Computed values

the gas-phase protolysis SiH2Cl2 + CH3SH → SiHCl2SCH3 + H2 by ωB97M-V//ωB97X-D3(BJ) → enthalpy change of the reaction at 298 K -52.9 kJ/mol, ΔG_rxn (100 °C, 1 bar) -36.6 kJ/mol, ΔG_rxn (200 °C, 1 bar) -32.2 kJ/mol, ΔG_rxn (300 °C, 1 bar) -28.2 kJ/mol, ΔG_rxn (400 °C, 1 bar) -24.4 kJ/mol
homogeneous gas reaction in which SiHI2CH2CH3 and Zn(C2H5)2 swap ligands to yield SiI2(CH2CH3)2 and ZnH(C2H5) by ωB97M-V//ωB97X-D3(BJ) (remark: not checked against measurements) → enthalpy change of the reaction at 298 K -46.4 kJ/mol, ΔG_rxn (100 °C, 1 bar) -37.6 kJ/mol, ΔG_rxn (200 °C, 1 bar) -35.7 kJ/mol, ΔG_rxn (300 °C, 1 bar) -33.9 kJ/mol, ΔG_rxn (400 °C, 1 bar) -32.2 kJ/mol
homogeneous gas reaction in which NbF5 and BBr3 swap ligands to yield NbBrF4 and BBr2F by r2SCAN-D4//ωB97X-D3(BJ) (remark: not checked against measurements) → enthalpy change of the reaction at 298 K -40.5 kJ/mol
reaction of SiHCl2I with HI to form SiCl2I2 and H2 in the gas phase by CCSD(T)//ωB97X-D3(BJ) → enthalpy change of the reaction at 298 K -57.0 kJ/mol
the gas-phase ligand exchange Ir(acac)(cod) + AlCl3 → Ir(cod)Cl + Al(acac)Cl2, acac: acetylacetonate, cod: 1,5-cyclooctadiene by ωB97M-V//ωB97X-D3(BJ) (remark: not checked against measurements) → enthalpy change of the reaction at 298 K -66.4 kJ/mol, ΔG_rxn (100 °C, 1 bar) -74.0 kJ/mol, ΔG_rxn (200 °C, 1 bar) -75.9 kJ/mol, ΔG_rxn (300 °C, 1 bar) -77.8 kJ/mol, ΔG_rxn (400 °C, 1 bar) -79.6 kJ/mol
gas-phase oxidative addition of HI to Ru(CH2CHCH2)2 to form RuH(CH2CHCH2)2I by PW6B95-D3(BJ)//ωB97X-D3(BJ) (remark: the same calculation in ωB97M-V missed its lab check on transition metals' reaction enthalpies; a species has a lower, rearranged form) → enthalpy change of the reaction at 298 K -164.0 kJ/mol
the gas-phase ligand exchange Ni(acac)2 + SiH(CH3)3 → NiH(acac) + Si(CH3)3(OC(CH3)(CHC(CH3)(O))), acac: acetylacetonate by PBE0-D3(BJ)//ωB97X-D3(BJ) (remark: not checked against measurements; a ground state's spin is unsure) → enthalpy change of the reaction at 298 K 121.0 kJ/mol
reaction of W(OH)Br4 with H2O to form W(OH)2Br3 and HBr in the gas phase by CCSD(T)//ωB97X-D3(BJ) (remark: the same calculation in ωB97M-V missed its lab check on transition metals' reaction enthalpies; strong spin-orbit coupling is left out) → enthalpy change of the reaction at 298 K -5.8 kJ/mol
vapor-phase conversion of Al(CH3)3 to Al(CH3C(O)O)(CH3)2 by protonolysis with CH3C(O)OH (byproduct CH4) by PW6B95-D3(BJ)//ωB97X-D3(BJ) → enthalpy change of the reaction at 298 K -225.6 kJ/mol
homogeneous gas reaction in which Hf(CH3O)2(CH3)2 and Al(CH3)3 swap ligands to yield Hf(CH3O)(CH3)3 and Al(CH3O)(CH3)2 by CCSD(T)//ωB97X-D3(BJ) (remark: not checked against measurements) → enthalpy change of the reaction at 298 K 51.2 kJ/mol
the gas-phase ligand exchange SnCl2 + SiH2Cl2 → SnHCl + SiHCl3 by ωB97M-V//ωB97X-D3(BJ) (remark: not checked against measurements) → enthalpy change of the reaction at 298 K 51.8 kJ/mol, ΔG_rxn (100 °C, 1 bar) 53.2 kJ/mol, ΔG_rxn (200 °C, 1 bar) 53.4 kJ/mol, ΔG_rxn (300 °C, 1 bar) 53.5 kJ/mol, ΔG_rxn (400 °C, 1 bar) 53.6 kJ/mol
vapor-phase conversion of TaBr5 to Ta(CH3CH(CH3)O)Br4 by protonolysis with CH3CH(CH3)OH (byproduct HBr) by PW6B95-D3(BJ)//ωB97X-D3(BJ) (remark: the same calculation in ωB97M-V missed its lab check on transition metals' reaction enthalpies) → enthalpy change of the reaction at 298 K -42.3 kJ/mol